* Ba4Zn6AlTlSn8 (I-42m): PET-OMat-S (machine-learned potential) formation energy per atom -0.39 eV atom⁻¹
* SbS (P6₃mc): r²SCAN+D3(BJ) total energy with respect to the P-3m1 structure 495.4 meV/atom
* Hf₃Fe₄In (R-3m): MACE-MPA-0 (machine-learned potential) average volume per atom 15.4 Å³ per atom
* Nb₂CoZn (P4/mmm): DFT (r2SCAN) average volume per atom 14.9 Å³ per atom
* Na₂PdS₂ (Cmc2₁): vdW-DF3-opt1 calculated band gap 0.94 eV
* La2FeHgO6 (R-3), on the lattice of La2FeZnO6: DFT (PBEsol) magnetic moment per atom 0.20 μB per atom
* LaLuO₃ (Imma): DFT (r2SCAN) formation energy per atom -3.80 eV atom⁻¹
* Sr₃Ag₂Zn₂P₄ (P-3m1), under biaxial strain of +1.2% in the (10-10) plane: vdW-DF-cx average DOS within approximately ±0.4 eV of the Fermi level 0.090 states/eV per atom
* Co₂Ir₂CuRu₂ (Pm): DFT (PBEsol) formation energy per atom 0.17 eV atom⁻¹
* Ba2LaTaO6 (P21/c), +6.75% shear strain between [001] and [010]: MACE-MPA-0 (machine-learned potential) energy difference ΔE with respect to the unstrained lattice 9.400 meV/atom, shear stress component 2.962 GPa
* LaH₂Br (R-3m): PET-OMAD-S+D3(BJ) (machine-learned potential) formation energy per atom -1.08 eV atom⁻¹
* CaAl2Sb2 (R-3m): DFT (LDA) average DOS within approximately ±0.2 eV of the Fermi level 0.050 states/eV per atom
* SbAlCl₆ (C2/m): rev-vdW-DF2 calculated direct band gap 3.152 eV
* In3ScO6 (R-3), +5.4% shear strain between [11-20] and [0001]: DFT (PBEsol) (remark: doubtful) hole effective mass (harmonic mean over directions) 2.225 m0
* MoCo (Pnma): DFT (PBEsol) formation energy per atom 0.06 eV atom⁻¹
* Nb₂W₅ (R-3m), +2% equibiaxial strain in (11-20), other strain components zero: MACE-MPA-0 (machine-learned potential) energy difference ΔE with respect to the unstrained lattice 27.32 meV/atom, average in-plane stress (tensile positive) 12.32 GPa
* Au₂N₂C₂SO (Pm): rev-vdW-DF2 mean distance d_avg of the 2 nearest atoms from the Au site 2.030 Å
* 1T''-VTe₂ (C2/m), under biaxial strain of +2% in the (010) plane: vdW-DF-cx average DOS within approximately ±0.2 eV of the Fermi level 0.646 states/eV per atom
* Li3Nb2S11 (C2/c): DSH calculated direct band gap 2.436 eV
* Hf₄MgGaN₂ (P-6m2): DFT (r2SCAN) volumetric mass density 10.72 g/cc, average nearest-neighbour interatomic distance 2.430 Å, lattice constant a 3.208 Å, unit-cell parameter c 14.53 Å, mean distance d_avg of the 12 nearest atoms from the Mg site 3.191 Å
* Sr₄Sb₂Se (I4/mmm): DFT (PBEsol) formation energy per atom -1.15 eV atom⁻¹
* Zr3Ti3Sn2Pb (P-62m): DFT (PBEsol) average DOS within approximately ±0.2 eV of the Fermi level 0.654 states/eV per atom, VRH shear modulus G 55.30 GPa, VRH Young's modulus 143.7 GPa, c11 191.7 GPa, c12 84.15 GPa, c13 95.08 GPa
* Ni₅CoCu₄Bi₂ (Cm): DFT (r2SCAN) (remark: doubtful: it relaxed to a cell whose proportions differ from the given one's by over 8%) formation energy per atom 0.20 eV atom⁻¹
* Pb₆CdSnSe₈ (P2/m): hybrid DFT (HSE06) shortest Se–X distance (X in the first shell) 2.916 Å, longest Se bond length in the first coordination shell 3.176 Å